| compound | symmetry | theory | E<sub>f</sub> [eV/atom] | observed |
|---|---|---|---|---|
| fluorite-type CoSi2 | Fm-3m | PBE | -0.47 | formation enthalpy -102.93 kJ/mol, or -0.35559 eV/atom |
| CaSnS2 | P21/c | r²SCAN+rVV10 | -1.44 | - |
| Dy3Ni2IrZn3 | P-62m | r²SCAN | -0.53 | - |
| BaThRu<sub>4</sub>B<sub>4</sub> (barium thorium ruthenium boride) | F222 | r²SCAN | -0.43 | - |
| antiperovskite La<sub>3</sub>InC | - | r²SCAN | -0.46 | - |
| Fe<sub>3</sub>CdAlB<sub>3</sub> (iron cadmium aluminum boride) | Cmcm | r²SCAN | -0.20 | - |
| NaTlCdF<sub>6</sub> (sodium thallium cadmium fluoride) | Imm2 | r²SCAN | -2.42 | - |
| CaAl<sub>2</sub>ThO<sub>6</sub> (calcium aluminum thorium oxide) | R32 | r²SCAN | -3.56 | - |
| Hf<sub>2</sub>ON<sub>2</sub> | Iba2 | r²SCAN | -2.47 | - |
| intermetallic Y<sub>2</sub>OsHg | Fm-3m | r²SCAN+rVV10 | -0.32 | - |
| ReAlSi | P4/nmm | r²SCAN | -0.52 | - |
| double perovskite Ba2YSbO6 | Fm-3m | r²SCAN | -2.95 | - |
| Cs<sub>2</sub>RbYF<sub>6</sub> (cesium rubidium yttrium fluoride) | Fm-3m | r²SCAN | -3.57 | - |
| MgAgAs | F-43m | PBE | -0.32 | - |
| scheelite-type calcium molybdate | - | r²SCAN | -2.76 | formation enthalpy -369.5 kcal/mol, or -2.671 eV/atom (298 K) |
| Cs<sub>2</sub>Ag<sub>3</sub>TeBr<sub>3</sub> | Pmm2 | r²SCAN+rVV10 | -0.97 | - |